| compound | space group | system | method | remark | activation energy of diffusion with equilibrium vacancies, Ni-rich [eV] | activation energy of diffusion with equilibrium vacancies, Si-rich [eV] |
|---|---|---|---|---|---|---|
| nickel disilicide (NiSi2) | Fm-3m, no. 225 | vacancy-mediated Rh diffusion, at a Si lattice site with a paired Si vacancy, rich limits bounded by the pure elements or by spontaneously forming vacancies, no competing compounds included | r²SCAN | this method missed its lab check; a lower, disordered structure isn't counted; may not be converged with the cell's size; an upper bound; diffusion in real samples may be far faster | 1.95 | 2.12 |